Calculated properties

Calculations on ordered TlBr₀.₂Cl₀.₈ in R3̄m with r2SCAN+rVV10 yield a field gradient Vzz (Br) of 1.60 ×10²¹ V/m², a field gradient's asymmetry (Br) of 0.00, a quadrupole coupling size (Br) of 11.9 MHz and a highest NQR line (Br) of 5.96 MHz. With r2SCAN, we obtain for TiSnGeO₆ in P3̄1c a field gradient Vzz (Ti) of 2.18 ×10²¹ V/m², a field gradient's asymmetry (Ti) of 0.00, a quadrupole coupling size (Ti) of 13.0 MHz, a highest NQR line (Ti) of 2.78 MHz, a field gradient Vzz (Sn) of -1.15 ×10²¹ V/m² and a field gradient's asymmetry (Sn) of 0.00.